Calculated properties

Calculations on the initial uptake of (2,4-dimethylpentadienyl)(ethylcyclopentadienyl)ruthenium after the inhibitor aniline (100 Pa; a full layer wherever it stays) on bare TiN(100) versus amorphous Si3N4 with 4.3 NH2 and 4.3 NH per nm² (precursor at 10 Pa) with transition-state theory on rev-vdW-DF2//r²SCAN+rVV10 (no better than guessing on published processes) (remark: this method missed its lab check on sticking probabilities; first steps on ideal surfaces, not a film's selectivity; one patch of a glass that a learned potential made; the slab has a lower form; this approach missed its lab check on selectivity; uptake on Si3N4 may be too low; uptake on TiN(100) is rough) yield a log10 of the uptake rate on TiN(100) over that on Si3N4 (250 °C) of -41.7 and a log10 of the uptake rate on TiN(100) over that on Si3N4 (350 °C) of -35.9.